Computed values

We ran DFT (r2SCAN) on Si3N4 (P63/m) (β-Si3N4-type structure, in tension along [2-1-10], other stresses relaxed) and found that its length of the most stretched Si–N bond at 12.5% tensile strain is 1.843 Å, its length of the most stretched Si–N bond at 15% tensile strain is 1.880 Å, its length of the most stretched Si–N bond at 17.5% tensile strain is 1.921 Å, its length of the most stretched Si–N bond at 20% tensile strain is 1.980 Å, its length of the most stretched Si–N bond at 21.6% tensile strain is 2.050 Å and its length of the most stretched Si–N bond at 22.5% tensile strain is 2.118 Å.